Simulation summary

half-Heusler NiMnSb in F-43m, Cu substituting for Ni, 1 in 8
functional: PET-OMat-S (machine-learned potential)
substitution energy: 0.83 eV

In5Ga2AsSb6 in Cm, Pb_Ga defect (next to 1 As and 3 Sb), 1 in 6
functional: GGA-PBEsol
calculated gap between filled and empty levels: 0.000 eV

Co6ZrSi4 in P-6m2, neutral V_Si defect (6-fold site), 33-atom cell, from the pure elements
functional: GGA-PBEsol
defect formation energy: 3.93 eV

CeCoSb2 in P4/nmm
functional: TASK
remark: doubtful
net moment: 0.17 μB per atom

ordered Hf0.6Ti0.4S0.4Se1.6 in P3m1, neutral V_Ti defect (next to 6 Se), 45-atom cell, from the pure elements
functional: r2SCAN+D3(BJ)
defect formation energy: 5.30 eV

ordered Mg0.25Zn0.5Hg0.25S0.25Se0.75 in Pm
functional: GGA-PBEsol
remark: doubtful
static permittivity: 11.9

Cu2C3S3 in P-1, V substituting for Cu (site 1 of 3), 1 in 8
functional: GGA-PBEsol
density of states within about 0.4 eV of the Fermi level: 0.219 states/eV per atom
spin polarisation near the Fermi level: 20.00 %
net spin moment of the cell: 1.748 μB
largest spin moment on one atom: 1.581 μB

Mg5Pt3 in I4/mcm, (101) surface, 11.7 Å film
functional: rMS-RPBEl
work function: 3.57 eV

CaNiIn2 in Cmcm, (001) surface, 3.8 Å film
functional: HSEsol
density of states within about 0.2 eV of the Fermi level: 0.791 states/eV per atom

ordered Mg0.25Cd0.5Zn0.25O in P1, neutral V_Mg defect, 32-atom cell, from the pure elements
functional: PET-OMat-S+D3(BJ) (machine-learned potential)
defect formation energy: 8.49 eV

Eu2OI2 in Ibam, S substituting for O, 1 in 6
functional: r2SCANh
calculated widest gap near the Fermi level: 0.796 eV
calculated gap between filled and empty levels: 0.796 eV
net spin moment of the cell: 84 μB
largest spin moment on one atom: 6.801 μB

In2Au2Sn in P-3m1, (10-10) surface, 11.9 Å film
functional: HSE06
remark: doubtful: it includes the strain energy of another functional's geometry
surface energy: 0.74 J/m²

211 MAX phase Nb2AlC, Fe_Al defect, 25% Fe
functional: WC
density of states within about 0.4 eV of the Fermi level: 0.489 states/eV per atom
net spin moment of the cell: 0.000 μB
largest spin moment on one atom: 0.000 μB

Li2PbGeCl6 in R3, neutral Ge_Li defect (site 2 of 2), 40-atom cell
functional: WC
net spin moment of the cell: 1 μB
largest spin moment on one atom: 0.204 μB

La3IrPt2 in C2/m
functional: HSE06
calculated band gap: 0.00 eV

MgAu4CuAl2 in R-3m
functional: r²SCAN
energy of formation: -0.37 eV per atom

AuIn8 in I4/mmm, (100) surface, 9.8 Å film
functional: HISS
remark: doubtful
work function: 3.94 eV

La2Pt3AgSn4 in P-4m2, Ge_Sn defect (site 2 of 3), 1 in 16
functional: SevenNet-l3i5 (machine-learned potential)
substitution energy: 0.00 eV

calcium metaplumbate in Pnma, (001) surface, 5.7 Å film
functional: GGA-PBEsol
surface energy: 0.93 J/m²

K2TaSnO6 in Fm-3m, In_Sn defect, 1 in 4
functional: PET-MAD-S 1.6 (machine-learned potential)
substitution energy: 2.45 eV

Zn2GeSi2O8 in C2/m, Sb_Si defect, 16.7% Sb
functional: RS-DDH
remark: doubtful
calculated widest gap near the Fermi level: 2.355 eV

Zr4GaSnN2 in P-6m2
functional: r²SCAN
lattice constant a: 3.281 Å
lattice constant c: 14.32 Å

Ca6Zn5Sn in Immm, (100) surface, 7.7 Å film
functional: OFR2
work function: 3.20 eV

Ruddlesden-Popper Sr3Mn2O7, neutral V_O defect (site 2 of 3), 48-atom cell
functional: r²SCAN
remark: not the ground state
net spin moment of the cell: 26 μB
largest spin moment on one atom: 3.116 μB